[HSE06 on r2SCAN geometries] amorphous In-Ga-Zn oxide (In:Ga:Zn = 4:2:3), Zn atom (bonded to 4 O at 1.95 to 2.01 Å), defect-free, quenched sample 6 (remark: such values missed their lab check; a learned potential made the glass): quadrupole coupling C_Q of ⁶⁷Zn = 10.9 MHz